Computed values

When the (110) facet of FeNbO4 (P-421m) is calculated with DFT-r2SCAN, the ionization energy is 7.18 eV.
We ran DFT-r2SCAN on the (100) facet of Ge4O11W (P-1) and found that its ionization energy is 8.48 eV.
We ran DFT-r2SCAN on the (01-11) facet of F2SSr2 (P-3m1) and found that its ionization energy is 4.79 eV.
When the (0001) surface of Ba2SbI (R-3m) is calculated with r²SCAN+rVV10, the ionization energy is 4.30 eV.
When the (0001) facet of O8V2Zn3 (R-3m) is calculated with DFT-r2SCAN, the ionization energy is 7.27 eV.
In experiments on O2Ti (anatase, I41/amd), the ionisation energy is 7.3 eV (valence band maximum relative to vacuum). When the (100) facet of ramsdellite-type O2Ti is calculated with DFT-r2SCAN, the ionization energy is 7.90 eV.
We ran DFT-r2SCAN on the (41-1) facet of Hf2O16Ta2ZnZr3 (P-1) and found that its ionization energy is 7.15 eV.
When the (100) facet of Ag3Se4V (P-43m) is calculated with DFT-r2SCAN, the ionization energy is 4.39 eV.